Computed values

Crystal, Space group, System, Method, Remark, Electron affinity [eV], measured
BiSbTe3, -, "neutral antisite Bi on the Sb sublattice in a sheet, periodic cell with 20 atoms", DFT (LDA), -, 4.49, -
PtS2, P-3m1, "isolated sheet, number of layers: 2", DFT-PBEsol, -, 4.90, -
CsKS, F-43m, "(110) surface, 10.9 Å film", HSE06@PBE, -, 1.23, -
Al2NP(11-20) slab, P3m1, 5.2-Å-thick slab, PW91, -, 3.87, -
beta-Ge3N4(0001) slab, P6_3/m, 7.8-Å-thick slab, DFT-PBEsol, -, 5.39, -
GeS, -, isolated sheet, SCAN, -, 3.34, -
AlInAsSb(11-20) slab, R3m, 8.7-Å-thick slab, DFT-PBE, -, 3.97, -
TiMgO3, -, "neutral missing O atom in a sheet, periodic cell with 30 atoms", r2SCAN+D3(BJ)-ATM, doubtful, 3.12, -
GaInAsBi(11-20) slab, R3m, 4.5-Å-thick slab, DFT-PBE, -, 3.69, -
GaS, -, "isolated sheet, with +1.2% equibiaxial strain applied in the sheet plane", HSE03, -, 3.81, -
CdCl2, R-3m, "isolated sheet, number of layers: 4", r2SCAN+D3(BJ), -, 4.13, -
Sn3MgO4, Amm2, "isolated sheet, 1L", RPBE+D3, doubtful, 2.54, -
InCu3O2, R-3m, "(0001) surface, 6.5 Å film", DFT-PBEsol, -, 3.70, -
Sb2Se3, -, isolated sheet, DFT-PBE, -, 4.46, -
CuPt-ordered InGaAs2, R3m, "(11-20) surface, 8.3 Å film", DFT-PBE, -, 3.68, -
Mg4TeSe3(11-20) slab, R3m, 10.8-Å-thick slab, SCAN, -, 3.26, -
argutite (GeO2), -, "(001) facet, 8.7-Å-thick slab", DFT-PBE, -, 6.59, -
Pb4SSe2Te, C2/m, "(100) surface, 21.3 Å film", PBE0@PBE, -, 4.07, -
wurtzite AlN(11-20) slab, P6_3mc, 7.8-Å-thick slab, DFT-PBEsol, -, 3.01, "AlN (wurtzite, P63mc): electron affinity 1.9 eV (298 K)"
ilmenite-type LiAsO3, R-3, "(11-20) surface, 4.8 Å film", DFT (LDA), -, 4.45, -
PtZrSe2Te2, -, isolated sheet, hybrid DFT (HSE06), doubtful, 4.39, -
PdSeO3, P2_1/m, "isolated sheet, 1L", rev-vdW-DF2, -, 4.33, -
B2NP, R3m, "(11-20) surface, 5.8 Å film", PW91, -, 4.09, -
zabuyelite (Li2CO3), C2/c, "(001) facet, 8.7-Å-thick slab", DFT-PBEsol, -, 0.70, -
SnGeO4, P21/c, "(001) surface, 9.8 Å film", RPBE, -, 6.36, -
zinc-blende GaP(110) slab, F-43m, 5.8-Å-thick slab, DFT-PBE, -, 4.90, "electron affinity 3.45 eV (single crystal, (110) face, cleaved surface, approximate preliminary value, photoemission)"
Sn2SSe3, Pm, "isolated sheet, number of layers: 2", PBEsol+D3(BJ), doubtful, 5.40, -
AlGaN2(010) slab, Pmc2_1, 10.9-Å-thick slab, DFT-PBE, -, 3.47, -
GeTe(10-10) slab, P6_3/mmc, 7.4-Å-thick slab, PW91, -, 4.16, "GeTe (R3m): electron affinity 4.2 eV (2e+20 carriers per cm³, from Al-Al2O3-GeTe junction, tunnelling)"
BiNaS2(11-20) slab, R-3m, 8.0-Å-thick slab, r2SCAN+D3(BJ), -, 2.80, -
ZnCdO2(11-20) slab, R3m, 5.0-Å-thick slab, DFT-PBEsol, -, 4.66, -
GeSSe, -, isolated sheet, revPBE, doubtful, 5.80, -